Calculated properties

- intermetallic Rb4Cd2PbSn (Amm2): r²SCAN shifted to the HSE06 gap + spin-orbit coupling refractive index at 589 nm (along a) 4.16, refractive index at 589 nm (along b) 2.40, refractive index at 589 nm (along c) 4.31
- MgCrP2O7 (P-1): r²SCAN+U shifted to the HSE06 gap refractive index at 589 nm (at 36° from c) 1.64, refractive index at 589 nm (at 37° from b) 1.67, refractive index at 589 nm (at 36° from a) 1.68
- magnesium ruthenium chloride (MgRuCl6) (P-31m): r²SCAN+rVV10 shifted to the HSE06 gap refractive index at 589 nm (across c) 2.00, refractive index at 589 nm (along c) 2.25
- gadolinium bismuth fluoride (GdBiF6) (Amm2): r²SCAN shifted to the HSE06 gap refractive index at 589 nm (along a) 1.76, refractive index at 589 nm (along b) 1.77, refractive index at 589 nm (along c) 1.73
- calcium bismuth titanium oxide (CaBi15Ti12O48) (P1): r²SCAN shifted to the HSE06 gap refractive index at 589 nm (at 42° from c) 2.55, refractive index at 589 nm (at 37° from b) 2.61, refractive index at 589 nm (at 26° from a) 2.64
- thallium bismuth sulfide (Tl4Bi2S5) (Pnma): r²SCAN+rVV10 shifted to the HSE06 gap refractive index at 589 nm (along a) 4.44, refractive index at 589 nm (along b) 4.46, refractive index at 589 nm (along c) 4.66
- CaPu(PO4)2 (C2/m): r²SCAN shifted to the HSE06 gap refractive index at 589 nm (along b) 1.78, refractive index at 589 nm (at 21° from a) 1.79, refractive index at 589 nm (at 21° from c) 1.84
- Lu5As2O10Cl (C2/m): r²SCAN shifted to the HSE06 gap refractive index at 589 nm (at 3° from c) 2.03, refractive index at 589 nm (along b) 2.11, refractive index at 589 nm (nearly perpendicular to the bc plane) 2.12
- sodium strontium vanadium oxide (Na2SrV4O12) (P4/nbm): r²SCAN shifted to the HSE06 gap refractive index at 589 nm (across c) 1.97, refractive index at 589 nm (along c) 1.98
- cesium lithium niobium oxide (CsLi6NbO6) (R-3m): r²SCAN shifted to the HSE06 gap refractive index at 589 nm (across c) 1.94, refractive index at 589 nm (along c) 1.90
- BaMnO2Cl (Cmcm): r²SCAN+U shifted to the HSE06 gap refractive index at 589 nm (along a) 1.86, refractive index at 589 nm (along b) 1.72, refractive index at 589 nm (along c) 1.92
- rubidium lithium titanium antimonide (Rb2LiTiSb2) (Ibam): r²SCAN+rVV10 shifted to the HSE06 gap refractive index at 589 nm (along a) 3.07, refractive index at 589 nm (along b) 2.82, refractive index at 589 nm (along c) 3.84